Formula	Space group	Case	Method	Remark	Largest atomic spin magnetic moment [Bohr magnetons]
VRb2Cl4Br2	I4/mmm	(101) facet, 11.5 Å film	r²SCAN+D3(BJ)-ATM	-	1.004
wolframite-type NiMoO4	P2/c	Re substituting for Ni, 1 in 4	DFT (r2SCAN)	not the ground state; doubtful: the result may have an error that comes from the set-up or the analysis	1.588
Cu2SrB2O6	I4/mcm	-	DFT-PBEsol	not the ground state	0.607
CsNiC2N2Cl	I4/mmm	Cu substituting for Ni (next to 4 C), 1 in 4	DFT-PBEsol	-	1.479
pseudo-hollandite Cr5TlS8	-	-	OFR2	not the ground state	2.972
RbCrF6	R-3	(11-20) surface, 3.8 Å film	rMS-RPBEl	-	0.962
GdO2	C2/m	(010) facet, 3.9 Å film	DFT-PBEsol	-	6.792
double perovskite OsScCa2O6	-	(010) facet, 11.2 Å film	hybrid DFT (HSE06)	not the ground state	1.641
CuPdBr6	C2/m	free-standing 2D crystal, 2 layers	r²SCAN+rVV10	-	0.492
Al6Ga2B8CN15	P1	-	DFT (r2SCAN)	-	0.340
MnTe2	P-3m1	Fe atom occupying a Mn lattice site (Fe_Mn), 1 in 9	HSE03	-	4.080
FeK2GeTe4	I-42m	-	r²SCAN+rVV10	-	3.502